DFT results

DFT-r2SCAN run on GdZrAu2Ga2 (P-6m2) finished: ΔEf = -0.8 eV/atom
DFT-r2SCAN run on RhGa₂ (Pnma, #62) finished: ΔEf = -0.6 eV/atom
r2SCAN+U run on K₂CeInCl₈ (P2/m, #10) finished: ΔEf = -2.1 eV/atom
DFT-r2SCAN run on VWMo (Cm, #8) finished: ΔEf = -0.1 eV/atom
r2SCAN+rVV10 run on LaI2Cl (Cmcm) finished: ΔEf = -2.1 eV/atom
r2SCAN+rVV10 run on C₇H₆N₂O₅ (Cc, #9) finished: ΔEf = -0.1 eV/atom
r2SCAN+rVV10 run on C3H8MgN2O6 (P212121) finished: ΔEf = -1.0 eV/atom
DFT-r2SCAN run on Rh₂TiGe (I4/mmm, #139) finished: ΔEf = -0.8 eV/atom
r2SCAN+U run on NaAc₄Co₃O₁₂ (Im3̄, #204) finished: ΔEf = -2.5 eV/atom
DFT-r2SCAN run on Sr₂Au₆Al₃ (R3̄c, #167) finished: ΔEf = -0.7 eV/atom
DFT-r2SCAN run on K4NpO5 (P-1) finished: ΔEf = -2.4 eV/atom
r2SCAN+rVV10 run on La₆P₂OSe₃ (C2/m, #12) finished: ΔEf = -2.2 eV/atom
DFT-r2SCAN run on ScPdIn₅ (P4/mmm, #123) finished: ΔEf = -0.4 eV/atom
r2SCAN+rVV10 run on Cs₆O₂Te (P31m, #157) finished: ΔEf = -1.2 eV/atom
DFT-r2SCAN run on Y4RhIr (C2/c) finished: ΔEf = -0.7 eV/atom
DFT-r2SCAN run on Sm₆WO₁₂ (R3̄, #148) finished: ΔEf = -3.5 eV/atom [measured: Sm6WO12 (phase not stated): formation enthalpy -6508.6 kJ/mol]
r2SCAN+rVV10 run on ThICl (P2₁/m, #11) finished: ΔEf = -1.7 eV/atom
DFT-r2SCAN run on Y₃Ir₂Sn₄ (C2/m, #12) finished: ΔEf = -0.7 eV/atom
DFT-r2SCAN run on BaAg₂MgV₂O₈ (P3̄, #147) finished: ΔEf = -2.4 eV/atom
DFT-r2SCAN run on Ruddlesden–Popper Li₂SrNb₂O₇ (Cmcm, #63) finished: ΔEf = -2.9 eV/atom
DFT-r2SCAN run on CaMnGa₄ (Pmma, #51) finished: ΔEf = -0.3 eV/atom
DFT-r2SCAN run on YScNi₂Si₄ (Amm2, #38) finished: ΔEf = -0.8 eV/atom
r2SCAN+rVV10 run on Cs2Ag2CaBr6 (C2/m) finished: ΔEf = -1.5 eV/atom
DFT-r2SCAN run on AgIrF₅ (C2/c, #15) finished: ΔEf = -1.5 eV/atom